First-principles data

compound & symmetry & system & method & remark & result \\
\hline
amorphous In-Ga-Zn oxide (In:Ga:Zn = 5:1:3) & - & O atom (neighbours Zn at 1.98 Å (which has 4 O), In at 2.19 Å (5 O), In at 2.30 Å (4 O), In at 2.34 Å (6 O); 3.65 Å from the defect) at an O vacancy (charge 0; the missing O was bonded to 2 In and 2 Zn; nearest metals Zn at 1.5 Å, In at 1.9 Å, In at 2.0 Å, Zn at 2.9 Å and Zn at 3.5 Å) & HSE06 on r2SCAN geometries & such values missed their lab check; a learned potential made the glass; the structure isn't a minimum in HSE06; the sign means little, as η is near 1 & oxygen-17 quadrupolar coupling C_Q 3.09 MHz; electric field gradient asymmetry parameter 0.99 \\
amorphous HfO2 with 6.7 OH per nm² & - & reaction O-H* + InMe3 → O-InMe2* + CH4 (first ligand exchange), 1.19 nm² cell & transition-state theory on r2SCAN+rVV10 & this method missed its lab check on barriers; one patch of a glass that a learned potential made & base-10 log of the elementary-step rate constant, in s⁻¹, from the adsorbed initial state at 100 °C 8.2; base-10 log of the elementary-step rate constant, in s⁻¹, from the adsorbed initial state at 200 °C 9.1; base-10 log of the elementary-step rate constant, in s⁻¹, from the adsorbed initial state at 300 °C 9.8; base-10 log of the elementary-step rate constant, in s⁻¹, from the adsorbed initial state at 400 °C 10.2 \\
HfO$_{4}$Zr & Cmmm, No. 65 & rhenium on the hafnium site, with the pure elements as reservoirs & rev-vdW-DF2 with HSE06 band edges & not checked against measurements & defect formation enthalpy with the Fermi energy at midgap 7.21 eV; equilibrium charge state for a mid-gap Fermi level 1 e \\
bond-breaking step P(CH$_{3}$)$_{2}$* → PCH$_{3}$* + CH$_{3}$* on the Al/Cu-terminated (101) slab of θ-CuAl$_{2}$ & - & - & rev-vdW-DF2 & not checked against measurements & reaction energy at infinite separation of the adsorbed species 0.09 eV \\
amorphous oxide with a metal composition of In:Ga:Zn = 2:1:2 & - & Zn atom (bonded to 3 O; to 4 O without the defect; 1.77 Å from the defect) at an O vacancy with one H 3.5 Å away (charge -1; as H on metal; the missing O was bonded to 2 In and 1 Zn; the metals nearest to the vacant site are In at 1.6 Å, Zn at 1.7 Å, Zn at 1.8 Å, In at 3.6 Å and Zn at 4.0 Å) & HSE06 on r2SCAN geometries & such values missed their lab check; a learned potential made the glass; metals trap two of the electrons, and in HSE06 such forms are almost never as stable as charge +1 & ⁶⁷Zn quadrupolar coupling constant C_Q 11.0 MHz \\
amorphous In-Zn mixed oxide with a molar In-to-Zn ratio of 1:3 & - & Zn atom (bonded to 4 O; 2.44 Å from the defect) (the higher in shift of 2 such) at an O vacancy holding two H (charge +2; as one H on metal and a hydroxyl; the missing O was bonded to 3 In and 1 Zn; nearest metals Zn at 1.7 Å, In at 2.0 Å, In at 2.6 Å, In at 3.0 Å and In at 3.6 Å) & r2SCAN meta-GGA & not checked against measurements; a learned potential made the glass; without the cell's charged background, about 0.2 eV higher per unit of positive charge; with the core hole its sign may differ & initial-state ΔBE(Zn 1s) vs. the Zn mean in the defect-free film 0.46 eV; initial-state contribution to the Zn 1s binding energy shift, referenced to the same atom with no defect present 0.11 eV \\
excess chlorine atom in a-TiSi & - & in one cell, at the highest saddle of the easiest endless path, with nearby atoms Ti 2.22, Ti 2.43, Si 2.53, Ti 2.75 Å away & r2SCAN meta-GGA & a learned potential made the glass; no mode is imaginary here, as the unstable one also moves the host & chlorine vibrational wavenumber in the fixed host (lowest of three modes) 86 1/cm; second-highest of the three vibrational frequencies of Cl in the frozen host 259 1/cm; ω$_{max}$ of the three Cl vibrational modes in the frozen-host approximation 354 1/cm \\
Si$_{0.5}$Ge$_{0.5}$(100)-(2×1):H (one H per dimer atom) & - & etch step (*Ge)(*Si)Si(OH)2 + H2O(g) + H2O(g) → (*Ge)Si(OH)3 + *SiH + H2O(g) (H2O breaking the Si-Si back bond, with a second H2O as the proton's relay; once the site has reacted with 1 H2O), at the Si that starts bonded to O at 1.64, O at 1.65, Si at 2.36 and Ge at 2.41 Å, whose 2.36 Å bond breaks, 1.22 nm² cell & rev-vdW-DF2//r2SCAN+rVV10 & r2SCAN+rVV10 missed its lab check on barriers; a lower path may exist; one random arrangement of the alloy; other bonds change too; the relay never takes the proton & intrinsic activation barrier (referenced to the adsorbed reactants) 1.44 eV; E$_{TS}$ (relative to separated reactants) 0.44 eV; activation energy of the reverse reaction starting from the adsorbed products 2.39 eV; effective barrier (largest energy rise from an earlier to a later state along the pathway, including desorption) 1.44 eV \\
S grain boundary diffusion along the Σ9 (114)[1$\bar{1}$0] symmetric tilt boundary in fcc Rh & - & - & r2SCAN meta-GGA & this method missed its lab check & segregation energy referenced to the solute's lowest-energy site in bulk Rh (negative values favor segregation) -1.01 eV \\
amorphous In-Ga mixed oxide with a molar In-to-Ga ratio of 1:2 & - & O atom (bonded to 2 In and 1 Ga; 3.77 Å from the defect) at interstitial H (charge +1; as a hydroxyl; nearest metals Ga at 2.4 Å, Ga at 2.5 Å, In at 2.5 Å, Ga at 2.6 Å and In at 2.8 Å) & LAK on r2SCAN geometries & such values missed their lab check; a learned potential made the glass & oxygen-17 quadrupolar coupling C_Q 3.98 MHz \\
amorphous In$_{2}$O$_{3}$ network & - & reaction In-O + NH3 → In-NH2 + H-O of one molecule with one In-O bond, at one 2.24 Å bond picked as typical, with the attacked In bonded to 6 O, and the leaving O to 4 In at angles of 99°, 100° and 103° to the bond & PBE0-D3(BJ) on r2SCAN+rVV10 geometries & a learned potential made the glass; the attacked bond doesn't fully break & calculated zone-centre energy gap of the cell at the reaction's saddle point 2.40 eV; calculated product-state energy gap of the cell at the Gamma point 2.65 eV \\
AlAs & - & arsenic-site vacancy, net spin 1 μB at charge 0 and 0 μB at charge -1 & DD-r2SCAN & one charge is never the lowest (negative U) & (0/-1) level relative to the valence band maximum 1.42 eV; (0/-1) level's depth below the conduction band minimum 0.92 eV \\